Computed values

HSE gives Pb$_2$HfZrO$_6$ (R$\bar{3}$) (remark: doubtful: the cell and its end members may not have kept one structure) an energy of mixing ΔE$_{mix}$ (reference states: PbZrO$_3$ and PbHfO$_3$, both in space group R$\bar{3}$c) of 0.058 meV per atom.